DFT results

At the rev-vdW-DF2 level, Ge_Al (site 4 of 4) in Al2 In1 N3 in Cm (1 in every 12 substituted) shows a calculated widest gap near the Fermi level of 1.596 eV and a calculated gap between filled and empty levels of 0.000 eV.

At the BLYP level, La4 O8 Pb1 Sr1 in Amm2 shows a volume of 18.8 Å³/atom.

According to PBEsol, Ag2 Cu1 Ir9 in Pm has a volume of 14.3 Å³/atom.

At the PET-OMAD-S (machine-learned potential) level, V_Te^{0} in Cd3 Se2 Te1 in Cmc21 (supercell size: 36 atoms, reference: pure elements) shows a formation energy of 2.50 eV.

At the revPBE level, N_O (site 3 of 4) in Lu1 O7 Si2 Y1 in C2 (7.14% N-doped) shows a net spin moment of the cell of 1 μB and a largest spin moment on one atom of 0.653 μB.

According to PBE, a (100) slab of O4 Sn1 Ti1 in I-4m2 (3.8 Å thick film) has an ionization potential of 7.77 eV.

At the r2SCAN level, Pd1 Se1 Te1 in P3m1 shows a formation energy of -0.33 eV/atom.

At the HSE06 level, Zn_Al in Al1 In3 N4 in P3m1 (1 in every 4 substituted) shows a calculated widest gap near the Fermi level of 1.096 eV and a calculated gap between filled and empty levels of 0.000 eV.

According to PBEsol, Fe2 Ga1 N1 in P21 has a lattice constant a of 4.361 Å, a lattice constant b of 4.653 Å, a lattice constant c of 4.389 Å, a density of 7.818 g/cm³, a mean distance to the nearest neighbour of 1.942 Å and a β of the conventional cell of 111.2 °.

According to HSE06@PBE, the (010) surface of Ta2O5 in Cmmm (19.5 Å film) has an ionization potential of 6.82 eV.

When S1 Se1 Ta1 (phase not stated) is measured, the band gap is 0 eV (a metal, no gap). According to SCAN, S1 Se1 Ta1 in P63mc has a calculated band gap of 0.00 eV.

According to PBEsol, a neutral Cu vacancy in PtNiCuAl3 in I4/mmm (24-atom cell) has a density of states within about 0.4 eV of the Fermi level of 0.303 states/eV per atom.

At the LDA level, F8 I3 Sb1 in P-1 shows a calculated band gap of 1.36 eV.

According to PBE, Fe_i^{0} in iron in I4/mmm (-1% biaxial strain in the (001) plane, 32-atom supercell) (remark: doubtful) has a largest shift of a host atom of 0.941 Å.

At the SevenNet-l3i5 (machine-learned potential) level, NaLiSr2H6 in Fm-3m shows a volume of 12.4 Å³/atom.

At the GFN1-xTB (tight binding) level, As substituting for Se (site 4 of 4) in NbWMo2Se8 in P-6m2 (1 in 24) (remark: doubtful: it relaxed to a cell whose proportions differ from the given one's by over 8%) shows a density of states within about 0.4 eV of the Fermi level of 0.498 states/eV per atom.

At the AM05 level, Mg_Al in Al1 In1 O3 in P63/mmc (1 in every 6 substituted) (remark: doubtful: it includes the strain energy of another functional's geometry) shows a substitution energy of 2.54 eV.

According to PBEsol, the (110) surface of ZrTi2N2O in I4mm (6.6 Å film) has a surface energy of 1.28 J/m2.

At the revPBE level, Co substituting for Li in LiBaF3 in Pm-3m (1 in 8) (remark: doubtful: it includes the strain energy of another functional's geometry) shows a substitution energy of 5.55 eV.

When In (I4/mmm) is measured, the mean surface energy is 0.6 J/m². At the PBEsol level, the (10-10) surface of In in P63/mmc (8.7 Å film) shows a surface energy of 0.43 J/m2.

According to PBEsol, Ba1 F4 Sr1 in R-3m (remark: doubtful) has a hole mass (harmonic mean over directions) of 3.986 m_e.

According to PBE+D3(BJ), a two-dimensional (2D) nanosheet of Hf1 Se2 Te2 V1 in Pm (N = 2 layers) has a magnetic moment of 0.24 μB/atom.

At the r2SCAN+rVV10 level, orthorhombic vanadium(V) oxide in Pmmn shows an electron effective mass of 2.68 m_e.

According to PBE, a neutral S vacancy in Zn2SSe in R3m (28-atom cell, from the pure elements) (remark: doubtful: it includes the strain energy of another functional's geometry) has a formation energy of 3.26 eV.

At the rev-vdW-DF2 level, TiRuGe in P4/nmm shows a density of states within about 0.4 eV of the Fermi level of 0.540 states/eV per atom.

As measured, La (α, hexagonal, P63/mmc) has a work function of 3.5 eV. According to revPBE+D3(BJ), a (10-10) slab of hcp lanthanum (9.5 Å thick film) has a work function of 2.93 eV.

According to EAM (force field), a (11-20) slab of Cu1 Ti1 in P-6m2 (7.9 Å thick film) has a surface energy of 1.66 J/m2.

According to PBE, Bi_Cd in Cd1 Ni1 O6 Ti2 in R3 (1 in every 4 substituted) has a net spin moment of the cell of 7.001 μB and a largest spin moment on one atom of 1.466 μB.

According to vdW-DF2, F_O in titanium orthosilicate in F-43m (6.25% F-doped) has a net spin moment of the cell of 1 μB and a largest spin moment on one atom of 0.686 μB.

According to LDA, F_O in lithium niobite in P63/mmc (1 in every 16 substituted) has a substitution energy of 2.18 eV.

At the PBE+D3(BJ) level, I4 La1 O4 Y3 in I4mm shows a static dielectric constant of 13.5.

According to PBEsol, the (100) surface of CoAuPb4 in I422 (6.9 Å film) has a density of states within about 0.2 eV of the Fermi level of 0.592 states/eV per atom.